Relaxed structures from a DFT study of HCOO adsorbed on Rh(211) precovered with 1.7 (Cp) per nm²

They can include metastable forms and reference structures, such as a clean host or a free molecule. Learned potentials proposed many of the starting structures, and made any amorphous part.

A slab (C16H16O2Rh120), relaxed in rev-vdW-DF2 with the first 60 atoms held:
154
Lattice="13.4753 0 0 -2.6951 13.2031 0 0 0 25" pbc="T T F"
Rh 6.738 0 6
Rh -0.27 1.32 6
Rh 6.199 2.641 6
Rh -0.808 3.961 6
Rh 5.66 5.281 6
Rh -1.347 6.601 6
Rh 5.121 7.922 6
Rh -1.887 9.242 6
Rh 4.582 10.562 6
Rh -2.426 11.883 6
Rh 2.156 0.44 6.778
Rh 8.624 1.76 6.778
Rh 1.617 3.081 6.778
Rh 8.085 4.401 6.778
Rh 1.078 5.721 6.778
Rh 7.546 7.042 6.778
Rh 0.539 8.362 6.778
Rh 7.007 9.682 6.778
Rh 0 11.002 6.778
Rh 6.468 12.323 6.778
Rh 11.05 0.88 7.556
Rh 4.043 2.2 7.556
Rh 10.511 3.521 7.556
Rh 3.504 4.841 7.556
Rh 9.972 6.161 7.556
Rh 2.965 7.482 7.556
Rh 9.433 8.802 7.556
Rh 2.426 10.122 7.556
Rh 8.894 11.443 7.556
Rh 1.887 12.763 7.556
Rh 0 0 8.334
Rh 6.468 1.32 8.334
Rh -0.539 2.641 8.334
Rh 5.929 3.961 8.334
Rh -1.078 5.281 8.334
Rh 5.39 6.601 8.334
Rh -1.617 7.922 8.334
Rh 4.851 9.242 8.334
Rh -2.156 10.562 8.334
Rh 4.312 11.883 8.334
Rh 8.894 0.44 9.112
Rh 1.887 1.76 9.112
Rh 8.355 3.081 9.112
Rh 1.347 4.401 9.112
Rh 7.816 5.721 9.112
Rh 0.808 7.042 9.112
Rh 7.277 8.362 9.112
Rh 0.27 9.682 9.112
Rh 6.738 11.002 9.112
Rh -0.269 12.323 9.112
Rh 4.312 0.88 9.89
Rh 10.78 2.2 9.89
Rh 3.773 3.521 9.89
Rh 10.241 4.841 9.89
Rh 3.234 6.161 9.89
Rh 9.702 7.482 9.89
Rh 2.695 8.802 9.89
Rh 9.163 10.122 9.89
Rh 2.156 11.443 9.89
Rh 8.624 12.763 9.89
Rh 6.177 2.636 10.646
Rh 5.649 5.283 10.64
Rh 13.183 1.317 10.673
Rh 12.648 3.958 10.688
Rh 12.108 6.6 10.672
Rh 5.102 7.924 10.659
Rh 11.574 9.24 10.658
Rh 4.571 10.56 10.659
Rh 11.036 11.877 10.661
Rh 4.023 13.192 10.662
Rh 2.138 0.43 11.387
Rh 8.6 1.741 11.401
Rh 1.58 3.07 11.4
Rh 8.056 4.397 11.396
Rh 1.038 5.72 11.402
Rh 7.515 7.045 11.397
Rh 0.51 8.365 11.411
Rh 6.991 9.693 11.41
Rh -0.011 10.986 11.41
Rh 6.458 12.309 11.414
Rh 11.067 0.864 12.205
Rh 4.035 2.195 12.201
Rh 10.517 3.514 12.169
Rh 3.489 4.828 12.194
Rh 9.979 6.169 12.18
Rh 2.961 7.492 12.191
Rh 9.432 8.823 12.194
Rh 2.423 10.128 12.185
Rh 8.898 11.443 12.191
Rh 1.886 12.762 12.22
Rh 6.46 1.318 13.011
Rh 5.916 3.969 13.008
Rh 5.372 6.603 13.015
Rh 11.847 7.937 13.035
Rh 4.854 9.249 13.028
Rh -2.152 10.568 13.04
Rh 4.311 11.871 13.024
Rh -2.687 13.196 13.026
Rh 12.374 5.297 13.241
Rh 12.935 2.605 13.252
Rh 8.837 0.445 13.683
Rh 1.9 1.733 13.682
Rh 8.278 3.078 13.687
Rh 1.333 4.398 13.712
Rh 7.76 5.716 13.694
Rh 0.815 7.046 13.668
Rh 7.25 8.325 13.675
Rh -0.295 12.33 13.675
Rh 0.214 9.671 13.83
Rh 6.673 10.986 13.826
Rh 4.288 0.876 14.447
Rh 10.622 2.211 14.419
Rh 3.762 3.537 14.443
Rh 10.094 4.802 14.425
Rh 3.213 6.149 14.4
Rh 9.624 7.451 14.405
Rh 2.65 8.781 14.47
Rh 9.094 10.081 14.471
Rh 2.094 11.435 14.455
Rh 8.546 12.75 14.464
C -0.353 2.845 15.473
C 0.296 4.184 15.486
C -0.828 5.159 15.47
H 0.214 1.972 15.817
H -0.658 6.188 15.808
C 11.736 3.011 15.974
C 11.439 4.465 15.974
C 0.375 9.701 15.996
C 6.81 11.003 15.987
H 1.111 4.348 16.216
C 1.463 8.736 16.283
H -0.66 9.475 16.28
C 7.886 10.026 16.275
H 5.772 10.785 16.265
C 0.955 11.035 16.263
C 7.4 12.332 16.263
O 4.317 1.1 16.528
O 3.854 3.328 16.521
H 0.355 11.906 16.531
H 6.791 13.192 16.547
H 1.272 7.707 16.593
H 7.679 8.997 16.568
C 2.666 9.463 16.573
C 9.095 10.739 16.574
C 2.35 10.89 16.564
C 8.794 12.171 16.566
H 11.388 2.388 16.813
H 10.873 4.905 16.81
H 3.554 9.046 17.049
H 2.971 11.657 17.029
C 4.104 2.221 17.08
H 9.975 10.318 17.059
H 9.429 12.913 17.053
H 4.14 2.232 18.188

A slab (C16H16O2Rh120), relaxed in rev-vdW-DF2 with the first 60 atoms held:
154
Lattice="13.4753 0 0 -2.6951 13.2031 0 0 0 25" pbc="T T F"
Rh 6.738 0 6
Rh -0.27 1.32 6
Rh 6.199 2.641 6
Rh -0.808 3.961 6
Rh 5.66 5.281 6
Rh -1.347 6.601 6
Rh 5.121 7.922 6
Rh -1.887 9.242 6
Rh 4.582 10.562 6
Rh -2.426 11.883 6
Rh 2.156 0.44 6.778
Rh 8.624 1.76 6.778
Rh 1.617 3.081 6.778
Rh 8.085 4.401 6.778
Rh 1.078 5.721 6.778
Rh 7.546 7.042 6.778
Rh 0.539 8.362 6.778
Rh 7.007 9.682 6.778
Rh 0 11.002 6.778
Rh 6.468 12.323 6.778
Rh 11.05 0.88 7.556
Rh 4.043 2.2 7.556
Rh 10.511 3.521 7.556
Rh 3.504 4.841 7.556
Rh 9.972 6.161 7.556
Rh 2.965 7.482 7.556
Rh 9.433 8.802 7.556
Rh 2.426 10.122 7.556
Rh 8.894 11.443 7.556
Rh 1.887 12.763 7.556
Rh 0 0 8.334
Rh 6.468 1.32 8.334
Rh -0.539 2.641 8.334
Rh 5.929 3.961 8.334
Rh -1.078 5.281 8.334
Rh 5.39 6.601 8.334
Rh -1.617 7.922 8.334
Rh 4.851 9.242 8.334
Rh -2.156 10.562 8.334
Rh 4.312 11.883 8.334
Rh 8.894 0.44 9.112
Rh 1.887 1.76 9.112
Rh 8.355 3.081 9.112
Rh 1.347 4.401 9.112
Rh 7.816 5.721 9.112
Rh 0.808 7.042 9.112
Rh 7.277 8.362 9.112
Rh 0.27 9.682 9.112
Rh 6.738 11.002 9.112
Rh -0.269 12.323 9.112
Rh 4.312 0.88 9.89
Rh 10.78 2.2 9.89
Rh 3.773 3.521 9.89
Rh 10.241 4.841 9.89
Rh 3.234 6.161 9.89
Rh 9.702 7.482 9.89
Rh 2.695 8.802 9.89
Rh 9.163 10.122 9.89
Rh 2.156 11.443 9.89
Rh 8.624 12.763 9.89
Rh 13.192 1.32 10.654
Rh 6.179 2.63 10.655
Rh 12.645 3.957 10.658
Rh 5.638 5.28 10.653
Rh 12.109 6.602 10.663
Rh 5.104 7.924 10.66
Rh 11.577 9.241 10.663
Rh 4.57 10.56 10.669
Rh 11.034 11.875 10.667
Rh 4.027 13.197 10.659
Rh 2.136 0.426 11.397
Rh 8.605 1.73 11.427
Rh 1.596 3.08 11.391
Rh 8.055 4.394 11.399
Rh 1.049 5.724 11.4
Rh 7.519 7.052 11.413
Rh 0.527 8.37 11.415
Rh 6.998 9.679 11.418
Rh -0.011 10.986 11.412
Rh 6.452 12.326 11.427
Rh 11.051 0.877 12.183
Rh 4.034 2.212 12.206
Rh 10.51 3.503 12.19
Rh 3.494 4.847 12.209
Rh 9.974 6.173 12.191
Rh 2.968 7.481 12.224
Rh 9.436 8.806 12.191
Rh 2.431 10.118 12.194
Rh 8.899 11.443 12.219
Rh 1.892 12.75 12.199
Rh -0.003 0.01 13.026
Rh 6.458 1.316 13.022
Rh -0.536 2.636 13.039
Rh 5.917 3.962 13.013
Rh 12.395 5.275 13.038
Rh 5.387 6.605 13.02
Rh -1.613 7.929 13.032
Rh 4.857 9.243 13.03
Rh 11.317 10.564 13.038
Rh 4.306 11.883 13.027
Rh 1.863 1.762 13.69
Rh 8.316 3.103 13.667
Rh 1.324 4.385 13.692
Rh 7.795 5.692 13.67
Rh 0.787 7.011 13.677
Rh 6.713 11.001 13.667
Rh -0.301 12.345 13.677
Rh 7.22 8.328 13.82
Rh 0.209 9.677 13.824
Rh 8.832 0.442 13.897
Rh 4.246 0.878 14.407
Rh 10.185 4.832 14.394
Rh 3.195 6.147 14.449
Rh 8.616 12.777 14.444
Rh 10.726 2.234 14.469
Rh 3.744 3.491 14.454
Rh 9.648 7.439 14.466
Rh 2.629 8.782 14.457
Rh 9.088 10.093 14.477
Rh 2.084 11.452 14.478
C 8.513 1.139 15.986
C 7.352 8.268 15.979
C 0.352 9.691 15.989
C 6.312 12.999 16.032
H 7.465 1.42 16.101
H 5.678 12.123 16.18
C 9.634 2.046 16.311
C 8.455 7.323 16.269
H 6.32 8.02 16.252
C 1.415 8.697 16.259
H -0.689 9.485 16.264
C 7.904 9.609 16.254
C 0.961 11.009 16.282
C 7.755 13.033 16.349
C 10.807 1.24 16.512
O 3.896 3.761 16.518
O 3.412 5.985 16.523
H 1.209 7.66 16.526
H 7.263 10.441 16.537
H 8.275 6.287 16.559
C 9.641 8.069 16.577
C 2.634 9.387 16.568
C 9.299 9.492 16.574
C 2.353 10.822 16.579
H 0.37 11.875 16.583
H 9.474 3.032 16.751
H 11.714 1.57 17.017
H 3.505 8.932 17.041
H 8.224 12.266 16.972
C 3.701 4.88 17.074
H 10.534 7.668 17.058
H 9.904 10.252 17.073
H 2.996 11.555 17.068
H 3.795 4.898 18.178

A slab (C16H16O2Rh120), relaxed in rev-vdW-DF2 with the first 60 atoms held:
154
Lattice="13.4753 0 0 -2.6951 13.2031 0 0 0 25" pbc="T T F"
Rh 6.738 0 6
Rh -0.27 1.32 6
Rh 6.199 2.641 6
Rh -0.808 3.961 6
Rh 5.66 5.281 6
Rh -1.347 6.601 6
Rh 5.121 7.922 6
Rh -1.887 9.242 6
Rh 4.582 10.562 6
Rh -2.426 11.883 6
Rh 2.156 0.44 6.778
Rh 8.624 1.76 6.778
Rh 1.617 3.081 6.778
Rh 8.085 4.401 6.778
Rh 1.078 5.721 6.778
Rh 7.546 7.042 6.778
Rh 0.539 8.362 6.778
Rh 7.007 9.682 6.778
Rh 0 11.002 6.778
Rh 6.468 12.323 6.778
Rh 11.05 0.88 7.556
Rh 4.043 2.2 7.556
Rh 10.511 3.521 7.556
Rh 3.504 4.841 7.556
Rh 9.972 6.161 7.556
Rh 2.965 7.482 7.556
Rh 9.433 8.802 7.556
Rh 2.426 10.122 7.556
Rh 8.894 11.443 7.556
Rh 1.887 12.763 7.556
Rh 0 0 8.334
Rh 6.468 1.32 8.334
Rh -0.539 2.641 8.334
Rh 5.929 3.961 8.334
Rh -1.078 5.281 8.334
Rh 5.39 6.601 8.334
Rh -1.617 7.922 8.334
Rh 4.851 9.242 8.334
Rh -2.156 10.562 8.334
Rh 4.312 11.883 8.334
Rh 8.894 0.44 9.112
Rh 1.887 1.76 9.112
Rh 8.355 3.081 9.112
Rh 1.347 4.401 9.112
Rh 7.816 5.721 9.112
Rh 0.808 7.042 9.112
Rh 7.277 8.362 9.112
Rh 0.27 9.682 9.112
Rh 6.738 11.002 9.112
Rh -0.269 12.323 9.112
Rh 4.312 0.88 9.89
Rh 10.78 2.2 9.89
Rh 3.773 3.521 9.89
Rh 10.241 4.841 9.89
Rh 3.234 6.161 9.89
Rh 9.702 7.482 9.89
Rh 2.695 8.802 9.89
Rh 9.163 10.122 9.89
Rh 2.156 11.443 9.89
Rh 8.624 12.763 9.89
Rh 6.73 0 10.646
Rh 13.185 1.316 10.674
Rh 6.183 2.638 10.651
Rh 12.65 3.96 10.661
Rh 5.642 5.277 10.661
Rh 12.112 6.596 10.658
Rh 5.102 7.919 10.657
Rh 11.57 9.238 10.672
Rh 4.561 10.558 10.653
Rh 11.032 11.882 10.688
Rh 2.12 0.436 11.4
Rh 8.599 1.767 11.422
Rh 1.598 3.082 11.389
Rh 8.064 4.382 11.417
Rh 1.059 5.728 11.409
Rh 7.53 7.03 11.391
Rh 0.513 8.345 11.41
Rh 6.99 9.676 11.387
Rh -0.037 10.989 11.402
Rh 6.441 12.328 11.402
Rh 11.058 0.901 12.205
Rh 4.038 2.204 12.203
Rh 10.512 3.521 12.189
Rh 3.506 4.839 12.22
Rh 9.98 6.142 12.194
Rh 2.96 7.471 12.182
Rh 9.445 8.799 12.181
Rh 2.423 10.112 12.189
Rh 8.898 11.451 12.17
Rh 1.87 12.775 12.196
Rh 6.458 1.327 13.008
Rh -0.534 2.654 13.027
Rh 5.935 3.968 13.017
Rh -1.074 5.28 13.041
Rh 5.381 6.604 13.02
Rh 11.854 7.906 13.033
Rh 4.844 9.228 13.024
Rh 4.295 11.88 13.018
Rh 11.304 10.544 13.242
Rh 13.459 0.037 13.253
Rh 8.84 0.413 13.682
Rh 1.891 1.792 13.684
Rh 1.329 4.386 13.675
Rh 7.778 5.748 13.675
Rh 7.227 8.349 13.695
Rh 0.274 9.679 13.666
Rh 6.661 10.975 13.688
Rh -0.283 12.322 13.712
Rh 8.293 3.068 13.824
Rh 0.752 7.029 13.833
Rh 4.31 0.862 14.447
Rh 3.755 3.515 14.45
Rh 9.62 7.48 14.406
Rh 9.014 10.101 14.427
Rh 2.132 11.444 14.399
Rh 8.48 12.689 14.418
Rh 10.707 2.181 14.464
Rh 10.159 4.851 14.47
Rh 3.175 6.144 14.451
Rh 2.64 8.802 14.465
C -1.975 10.782 15.471
C -1.323 12.12 15.487
C -2.446 13.097 15.473
H 0.428 0.92 15.817
H -1.414 9.903 15.809
C 8.426 3.087 15.987
C 0.92 7.057 15.999
C 10.117 10.946 15.974
C 9.82 12.4 15.973
H -0.509 12.29 16.216
C 9.508 2.115 16.268
H 7.39 2.862 16.264
C 9.009 4.418 16.269
C 1.984 6.064 16.266
H -0.118 6.852 16.285
C 1.535 8.375 16.282
O 4.323 1.091 16.528
O 3.876 3.321 16.532
H 1.781 5.027 16.538
H 9.304 1.085 16.562
C 10.714 2.835 16.567
C 10.403 4.264 16.572
H 8.398 5.276 16.552
C 3.207 6.753 16.56
C 2.929 8.188 16.567
H 0.952 9.244 16.59
H 9.77 10.32 16.811
H 9.255 12.837 16.812
H 11.6 2.42 17.05
H 4.089 6.302 17.016
H 3.586 8.924 17.03
C 4.11 2.206 17.087
H 11.031 5.011 17.06
H 4.135 2.209 18.195

A slab (C16H16O2Rh120), relaxed in rev-vdW-DF2 with the first 60 atoms held:
154
Lattice="13.4753 0 0 -2.6951 13.2031 0 0 0 25" pbc="T T F"
Rh 6.738 0 6
Rh -0.27 1.32 6
Rh 6.199 2.641 6
Rh -0.808 3.961 6
Rh 5.66 5.281 6
Rh -1.347 6.601 6
Rh 5.121 7.922 6
Rh -1.887 9.242 6
Rh 4.582 10.562 6
Rh -2.426 11.883 6
Rh 2.156 0.44 6.778
Rh 8.624 1.76 6.778
Rh 1.617 3.081 6.778
Rh 8.085 4.401 6.778
Rh 1.078 5.721 6.778
Rh 7.546 7.042 6.778
Rh 0.539 8.362 6.778
Rh 7.007 9.682 6.778
Rh 0 11.002 6.778
Rh 6.468 12.323 6.778
Rh 11.05 0.88 7.556
Rh 4.043 2.2 7.556
Rh 10.511 3.521 7.556
Rh 3.504 4.841 7.556
Rh 9.972 6.161 7.556
Rh 2.965 7.482 7.556
Rh 9.433 8.802 7.556
Rh 2.426 10.122 7.556
Rh 8.894 11.443 7.556
Rh 1.887 12.763 7.556
Rh 0 0 8.334
Rh 6.468 1.32 8.334
Rh -0.539 2.641 8.334
Rh 5.929 3.961 8.334
Rh -1.078 5.281 8.334
Rh 5.39 6.601 8.334
Rh -1.617 7.922 8.334
Rh 4.851 9.242 8.334
Rh -2.156 10.562 8.334
Rh 4.312 11.883 8.334
Rh 8.894 0.44 9.112
Rh 1.887 1.76 9.112
Rh 8.355 3.081 9.112
Rh 1.347 4.401 9.112
Rh 7.816 5.721 9.112
Rh 0.808 7.042 9.112
Rh 7.277 8.362 9.112
Rh 0.27 9.682 9.112
Rh 6.738 11.002 9.112
Rh -0.269 12.323 9.112
Rh 4.312 0.88 9.89
Rh 10.78 2.2 9.89
Rh 3.773 3.521 9.89
Rh 10.241 4.841 9.89
Rh 3.234 6.161 9.89
Rh 9.702 7.482 9.89
Rh 2.695 8.802 9.89
Rh 9.163 10.122 9.89
Rh 2.156 11.443 9.89
Rh 8.624 12.763 9.89
Rh 6.715 0.004 10.654
Rh 13.187 1.322 10.662
Rh 6.183 2.642 10.659
Rh 12.66 3.96 10.658
Rh 5.653 5.28 10.663
Rh 12.112 6.595 10.667
Rh 5.104 7.913 10.658
Rh 11.571 9.236 10.659
Rh 4.561 10.555 10.652
Rh 11.029 11.878 10.656
Rh 2.128 0.442 11.396
Rh 8.595 1.779 11.427
Rh 1.598 3.096 11.426
Rh 8.072 4.389 11.43
Rh 1.064 5.703 11.428
Rh 7.532 7.039 11.422
Rh 0.525 8.349 11.396
Rh 6.984 9.661 11.414
Rh -0.018 10.994 11.385
Rh 6.436 12.318 11.399
Rh 11.045 0.897 12.192
Rh 4.035 2.219 12.201
Rh 10.512 3.525 12.185
Rh 3.508 4.847 12.186
Rh 9.975 6.166 12.218
Rh 2.963 7.477 12.23
Rh 9.435 8.797 12.189
Rh 2.422 10.115 12.212
Rh 8.899 11.431 12.19
Rh 1.883 12.749 12.205
Rh 6.454 1.323 13.021
Rh 12.927 2.645 13.023
Rh 5.919 3.962 13.027
Rh 12.394 5.283 13.023
Rh 5.394 6.603 13.028
Rh -1.62 7.934 13.04
Rh 4.847 9.241 13.019
Rh -2.148 10.559 13.036
Rh 4.301 11.881 13.011
Rh 10.773 13.194 13.032
Rh 8.869 0.405 13.666
Rh 1.861 1.721 13.671
Rh 7.791 5.714 13.669
Rh 0.776 7.064 13.679
Rh 0.245 9.686 13.69
Rh 6.705 11.021 13.671
Rh -0.294 12.313 13.686
Rh 7.213 8.371 13.82
Rh 8.297 3.055 13.896
Rh 1.288 4.385 13.883
Rh 4.248 0.851 14.407
Rh 10.237 4.823 14.446
Rh 3.213 6.164 14.442
Rh 8.569 12.747 14.395
Rh 10.742 2.149 14.475
Rh 3.738 3.476 14.463
Rh 9.623 7.477 14.475
Rh 2.652 8.802 14.456
Rh 9.095 10.139 14.463
Rh 2.116 11.46 14.452
C 8.273 2.284 15.983
C 1.304 3.675 15.994
C 8.21 3.714 16.03
C 1.088 5.09 16.003
C 7.312 8.471 15.98
H 7.414 1.621 16.097
H 0.521 2.925 16.111
H 0.115 5.568 16.124
H 7.286 4.277 16.18
C 9.655 1.88 16.313
C 2.721 3.422 16.326
C 2.362 5.759 16.328
C 8.351 7.458 16.255
H 6.267 8.29 16.254
C 7.952 9.776 16.267
C 9.553 4.241 16.351
C 10.425 3.076 16.519
C 3.355 4.711 16.5
H 8.092 6.441 16.541
O 2.77 9.054 16.531
O 2.355 11.289 16.519
C 9.586 8.119 16.572
C 9.337 9.56 16.573
H 7.377 10.657 16.555
H 9.887 0.908 16.75
H 3.038 2.516 16.847
H 2.404 6.716 16.855
H 11.379 3.121 17.044
H 4.311 4.862 16.999
H 9.685 5.127 16.979
H 10.005 10.282 17.044
H 10.447 7.665 17.065
C 2.605 10.185 17.08
H 2.695 10.207 18.184
